Computed values

* ordered Hf₀.₅Zr₂.₅N₄ [R3̄m], (022̄1) surface plane: r2SCAN meta-GGA E_surf 1.9 J/m²
* HgCs₂SiTe₄ [C2], (110) surface plane: r2SCAN+rVV10 E_surf 0.2 J/m²
* Hf₃CN [R3̄], (21̄1̄3) surface plane: r2SCAN meta-GGA E_surf 2.1 J/m²
* Ru₂HfSc₂La₂SrBaAs₂O₈ [I4mm], (001) surface plane: r2SCAN meta-GGA E_surf 1.0 J/m²
* stibiotantalite (TaSbO₄), (011) surface plane: r2SCAN+rVV10 E_surf 1.1 J/m²
* Ti₄ScN₅ [Immm], (010) surface plane: r2SCAN meta-GGA E_surf 1.4 J/m²
* HfSr₂Te₄ [Pbam], (201) surface plane: r2SCAN+rVV10 E_surf 0.4 J/m²
* Mn₃LiGe₂Te₆ [R3̄m], (011̄8) surface plane: r2SCAN meta-GGA E_surf 0.3 J/m²
* ordered CdSn₀.₅Si₀.₅As₂ [I4̄], (102) surface plane: r2SCAN+rVV10 E_surf 0.7 J/m²
* Zr₃O₂ [Amm2], (111) surface plane: DFT (PBEsol) E_surf 1.8 J/m²
* Fe2Sn3Sb [Fmm2], (111) surface: r2SCAN meta-GGA E_surf 0.6 J/m²
* Ga₄InMg₂ [I4/mmm], (301) surface plane: r2SCAN meta-GGA E_surf 0.7 J/m²
* Nb6IrSi [Pmna], (110) surface: r2SCAN meta-GGA E_surf 2.5 J/m²
* ordered BeTe₀.₅Se₀.₅ [I4̄2d], (103) surface plane: r2SCAN meta-GGA E_surf 0.7 J/m²
* GeSiN2 [P3m1], (11-20) surface: r2SCAN+rVV10 E_surf 0.9 J/m²
* SnZnNaSb [P2₁], (101̄) surface plane: r2SCAN meta-GGA E_surf 0.4 J/m²
* Al₂CuRh [Fm3̄m], (110) surface plane: r2SCAN meta-GGA E_surf 1.5 J/m²
* SiB₈O₈F₁₂ [P1], (11̄2) surface plane: r2SCAN meta-GGA E_surf 0.1 J/m²
* ordered BiOI₀.₅Cl₀.₅ [Pmma], (001) surface plane: r2SCAN+rVV10 E_surf 0.1 J/m²
* CsGe2Br5 [P1], (001) surface: r2SCAN+rVV10 E_surf 0.2 J/m²
* Al₂Si₂O₇ [C2/m], (110) surface plane: r2SCAN meta-GGA E_surf 0.8 J/m²
* Ta₅Ti₄O [Immm], (102) surface plane: r2SCAN meta-GGA E_surf 2.3 J/m²
* SOF₂ [P2₁/c], (103̄) surface plane: r2SCAN+rVV10 E_surf 0.1 J/m²
* PtMgO₃ [R3c], (112̄3) surface plane: r2SCAN meta-GGA (remark: may be polar) E_surf 2.0 J/m²